Computed values

[HSE06] Pt2Al3 (P-3m1), Hf substituting for Al (6-fold site), 1 in 18: density of states within about 0.4 eV of the Fermi energy = 0.186 states/eV per atom
[PBEsol] monoclinic Ag2Zn3Al2 (C2/m): density of states within about 0.4 eV of the Fermi energy = 0.305 states/eV per atom
[PBEsol] tetragonal AuHf (P4/nmm), neutral hydrogen in an interstitial position, 32-atom simulation cell: density of states within about 0.4 eV of the Fermi energy = 0.464 states/eV per atom
[LDA] orthorhombic Rh3Pt13 (Amm2), neutral missing platinum atom (site 2 of 7), 32-atom simulation cell: density of states within about 0.4 eV of the Fermi energy = 1.580 states/eV per atom
[r2SCAN] hexagonal Y3Rh3In2 (P6_3/mcm), neutral missing yttrium atom, 32-atom simulation cell: density of states within about 0.4 eV of the Fermi energy = 0.592 states/eV per atom
[PBEsol] trigonal CoNiCu2 (P3m1), neutral missing copper atom (next to 3 Co and 9 Cu), 36-atom simulation cell: density of states within about 0.4 eV of the Fermi energy = 0.888 states/eV per atom, near-E_F spin polarization = -56.53 %, total spin moment per cell = 19.95 μB, max. atomic spin moment m_s = 1.712 μB
[HSE12] tetragonal Ca2AlO4 (I4/mmm), zinc atom occupying an aluminum lattice site, 1 out of 5: density of states within about 0.4 eV of the Fermi energy = 0.276 states/eV per atom
[HSE06] rhombohedral Ba2NiGe (R3m), neutral missing germanium atom, 28-atom simulation cell: density of states within about 0.4 eV of the Fermi energy = 0.610 states/eV per atom
[MS-B86bl] hexagonal MgCu5 (P6/mmm): density of states within about 0.4 eV of the Fermi energy = 0.327 states/eV per atom
[PBEsol] tetragonal Ni5AuCo2 (I4/mmm): density of states within about 0.4 eV of the Fermi energy = 1.414 states/eV per atom, near-E_F spin polarization = -74.66 %, max. atomic spin moment m_s = 1.735 μB
[PBEsol] orthorhombic Ag3VF8 (C222), neutral missing silver atom (2-fold site), 36-atom simulation cell: density of states within about 0.4 eV of the Fermi energy = 0.394 states/eV per atom, near-E_F spin polarization = -4.62 %, max. atomic spin moment m_s = 0.105 μB
[optPBE-vdW] Ti2Rh9Zn (P4/mmm), neutral Ti-on-Zn antisite, 48-atom cell: density of states within about 0.4 eV of the Fermi energy = 0.898 states/eV per atom